DFT results

Compound & Symmetry & Case & Method & Remark & γ_surf [J/m^2] \\
\hline
TlSe-type TlInSe2 & - & (110) surface plane & r²SCAN+rVV10 & - & 0.3 \\
P2H & No. 12 & (100) surface plane & r²SCAN+rVV10 & - & 0.2 \\
Fe3C & No. 182 & (11-21) surface plane & r2SCAN meta-GGA & - & 2.2 \\
Nb4MoMn & P4/mmm & (203) surface, no spin & r2SCAN meta-GGA & - & 2.8 \\
MgAg5Zn4 & P4/mmm & (111) surface & r2SCAN meta-GGA & - & 1.0 \\
Cd3BeS4 & No. 31 & (110) surface plane & r2SCAN meta-GGA & - & 0.4 \\
Fe3CoAl4 & No. 123 & (110) surface plane & r2SCAN meta-GGA & - & 2.2 \\
ZnNiGeO4 & No. 91 & (110) surface plane & r²SCAN+U & - & 1.3 \\
ZrSiSe & P4/nmm & (001) surface & r²SCAN+rVV10 & - & 0.4 \\
sodalite-type Ca4Al6O12Te & - & (310) surface plane & r2SCAN meta-GGA & perhaps lowered by a distortion & 1.4 \\
MgMnTi2O6 & No. 146 & (10-14) surface plane & r2SCAN meta-GGA & - & 1.1 \\
TbMoO4Cl & No. 12 & (001) surface plane & r2SCAN meta-GGA & - & 0.3 \\
Ba2Sr3Pd & Immm & (013) surface & r2SCAN meta-GGA & perhaps lowered by a distortion & 0.3 \\
GeAs4O12 & No. 60 & (011) surface plane & r2SCAN meta-GGA & - & 0.8 \\
Mo3Re2C & P4132 & (100) surface & r2SCAN meta-GGA & - & 2.8 \\
α-ZrSi & - & (001) surface plane & r2SCAN meta-GGA & - & 1.9 \\
CdGa10O16 & No. 160 & (11-20) surface plane & r2SCAN meta-GGA & - & 1.4 \\
A15 Mo3Ga & - & (221) surface plane & r2SCAN meta-GGA & - & 3.0 \\
RbIF4 & No. 140 & (001) surface plane & r²SCAN+rVV10 & - & 0.3 \\
BeSnP2 & I-42d & (001) surface & r2SCAN meta-GGA & - & 1.1 \\
NaAgGa2O4 & No. 164 & (01-11) surface plane & r2SCAN meta-GGA & - & 0.9 \\
K4GaAl2Si3O12Br & Cc & (111) surface & r2SCAN meta-GGA & - & 0.9 \\
SnGeO4 & No. 82 & (100) surface plane & r2SCAN meta-GGA & - & 0.7 \\
Nb5Cu4Si4 & I4/m & (110) surface & r2SCAN meta-GGA & - & 2.1 \\
MgZn3Se4 & No. 121 & (102) surface plane & r²SCAN+rVV10 & - & 0.6 \\
Ga2TeSe2 & No. 109 & (101) surface plane & r2SCAN meta-GGA & may be polar & 0.5 \\
SrNdGaO4 & No. 107 & (110) surface plane & r2SCAN meta-GGA & may be polar & 2.4 \\
Ca2AuN & No. 63 & (010) surface plane & r2SCAN meta-GGA & - & 0.6 \\
B2 MnNi & - & (110) surface plane & r2SCAN meta-GGA & - & 2.0 \\
Pd2Te & No. 62 & (001) surface plane & r²SCAN+rVV10 & - & 0.8 \\
ZrCu4Ag & No. 216 & (110) surface plane & DFT (PBEsol) & - & 2.0 \\
CuGaGeTe4 & No. 82 & (211) surface plane & r2SCAN meta-GGA & may be polar & 0.4 \\